First-principles data

r2SCAN meta-GGA run on Zr5Fe3 (P4/mmm) finished: 4d-projected electron count per Zr site in the occupied bands = 3.2, Zr 4d-band center vs. EF (occupied states) = -1.79 eV, 3d-projected electron count per Fe site in the occupied bands = 6.9, Fe 3d-band center vs. EF (occupied states) = -1.77 eV
r2SCAN meta-GGA run on CaRu2B6 (Immm) finished: 4d-projected electron count per Ru site in the occupied bands = 7.1, Ru 4d-band center vs. EF (occupied states) = -3.78 eV, 2p-projected electron count per B site in the occupied bands = 2.5, B 2p-band center vs. EF (occupied states) = -5.06 eV
r2SCAN meta-GGA run on ErCu4Al8 (I4/mmm) finished: 5d-projected electron count per Er site in the occupied bands = 2.6, Er 5d-band center vs. EF (occupied states) = -2.88 eV, 3d-projected electron count per Cu site in the occupied bands = 9.7, Cu 3d-band center vs. EF (occupied states) = -4.44 eV, 3p-projected electron count per Al site in the occupied bands = 2.4, Al 3p-band center vs. EF (occupied states) = -4.49 eV
r2SCAN meta-GGA run on TaAu3 (P4/mmm) finished: 5d-projected electron count per Ta site in the occupied bands = 4.1, Ta 5d-band center vs. EF (occupied states) = -2.71 eV, 5d-projected electron count per Au site in the occupied bands = 9.6, Au 5d-band center vs. EF (occupied states) = -4.85 eV